Calculated properties

| Crystal | Symmetry | System | Method | Adsorption energy of COOH by BEEF-vdW [eV] | Adsorption energy of COOH less that of HCOO by BEEF-vdW [eV] | Adsorption energy of HCOO by BEEF-vdW [eV] |
|---|---|---|---|---|---|---|
| MnFeGa | Pnma | (210) surface | BEEF-vdW, on RPBE's structures | -1.16 | 0.58 | -1.74 |